{"compound": "monoclinic O2Zr", "space_group": "P21/c, #14", "system": "Pt incorporated on the Zr sublattice, charge +2, spin 1, about C1 symmetry, nucleus: O with 1 Pt at 1.95 Å and 3 Zr at 2.27 to 2.65 Å, 3.02 Å from the atom with the most spin", "method": "hybrid DFT (HSE06)", "remark": "a lower, rearranged state exists", "net p spin on the atom (in its PAW sphere) [electrons]": 0.230}
{"compound": "aqueous conversion of [TiF(OH)2(H2O)3] (octahedral, doublet) to [TiF(OH)2(H2O)2] (trigonal bipyramidal, doublet)", "system": "equation balanced using liquid H2O", "method": "LC-ωPBE-D3(BJ)/SMD//B3LYP-D4 with no outer waters", "remark": "not checked against measurements", "standard Gibbs energy change at 25 °C [kJ/mol]": -1.7}
{"compound": "S diffusion along the Σ11 (113)[1-10] symmetric tilt grain boundary in fcc Ir", "method": "DFT (r2SCAN)", "remark": "this method missed its lab check", "segregation energy from its most stable site in bulk Ir (negative if bound) [eV]": -0.90}
{"compound": "hydroxylated hexagonal La2O3(0001) (10.0 OH/nm²)", "system": "Cl atom (bonded to Mo; accepting an H bond from O) of intact adsorbed MoO2Cl2, coverage 0.83 × 10¹⁴ cm⁻²", "method": "r2SCAN ΔSCF on r2SCAN+rVV10 geometries", "remark": "not checked against measurements; one of several forms of this termination; the surface is metastable, as it has a lower form; partly dissociated, with a bond stretched by over 18%; a bond of the surface opens; a little less sure, as it converged slowly", "core-level Cl 2p3/2 binding-energy shift (relative to Cl bonded to Mo in gaseous MoO2Cl2) [eV]": -4.43, "final-state (screening) part of the Cl 2p3/2 shift (relative to Cl bonded to Mo in gaseous MoO2Cl2) [eV]": -1.15}